Computed values

## crystalline silicon (Fd-3m) with 3.9×10²⁰ cm⁻³ of vanadium impurities occupying 0.781% of the lattice sites, periodically repeated neutral dopants, lattice constants fixed at the undoped r2SCAN values, no SOC
r2SCAN meta-GGA results
remark: not checked against measurements; its carriers are neither clearly free nor bound
magnetic moment per dopant: 2.64 μB
magnetic moment on V: 2.06 μB
magnetic moment on V's neighbors: -0.08 μB

## InGaZnO4 (R3m) with Pb on 11.1% of the Ga sites (1.4×10²¹ cm⁻³), crystal with Ga and Zn in separate layers, periodic array of neutral dopants, at the undoped r2SCAN lattice, no spin-orbit coupling
r2SCAN meta-GGA results
remark: not checked against measurements; its carriers are neither clearly free nor bound
magnetic moment per dopant: 0.93 μB
magnetic moment on Pb: 0.25 μB
magnetic moment on Pb's neighbors: 0.50 μB

## P-4m2 InAlP$_{2}$ with 3.4×10²⁰ Sn atoms/cm³ occupying 3.12% of the In positions, non-SOC calculation, ordered alloy host at its undoped r2SCAN lattice constants, periodic neutral impurity array
LAK on r2SCAN geometries results
remark: not checked against measurements; its carriers are neither clearly free nor bound
magnetic moment per dopant: 0.67 μB
magnetic moment on Sn: 0.11 μB
magnetic moment on Sn's neighbors: 0.18 μB

## AlSb (F-43m) with C on 3.12% of the Al sites (5.4×10²⁰ cm⁻³), periodic array of neutral dopants, at the undoped r2SCAN+rVV10 lattice, no spin-orbit coupling
HSE06 on r2SCAN geometries results
remark: not checked against measurements
magnetic moment per dopant: 1 μB
magnetic moment on C: 0.10 μB
magnetic moment on C's neighbors: 0.28 μB

## SiC (polytype 3C, space group F-43m, dopant Be, Si-site dopant occupancy 6.25%, concentration 3.0×10²¹ cm⁻³), periodic impurity array (q = 0), undoped r2SCAN latt. params., site sym. -43m, w/o SOC
LAK on r2SCAN geometries results
remark: not checked against measurements; another form is close in energy, and other methods may prefer it
magnetic moment per dopant: 0.35 μB
magnetic moment on Be: 0.02 μB
magnetic moment on Be's neighbors: 0.13 μB

## HfS$_{2}$, P-3m1 phase, with 11.1% of Hf replaced by Nb (1.7 × 10^21 cm^-3), ordered uncharged dopants in a bulk layered crystal, r2SCAN+rVV10-optimized lattice of the undoped material, spin-orbit effects ignored
r2SCAN on r2SCAN+rVV10 geometries results
remark: not checked against measurements; its carriers are neither clearly free nor bound
magnetic moment per dopant: 1 μB
magnetic moment on Nb: 0.60 μB
magnetic moment on Nb's neighbors: 0.01 μB